Calculated properties

Crystal & Symmetry & Case & Method & Remark & Orientationally averaged effective hole mass (harmonic average) [m_0] \\
\hline
Al1 As1 Ga3 P3 & Cm, #8 & ε_biax = -1.5% in the (010) plane & GLLB-SC & - & 0.245 \\
Li2 Nb1 O6 Ta1 & C2, #5 & uniaxial strain ε = +3% along [001] & rSCAN & doubtful & 1.635 \\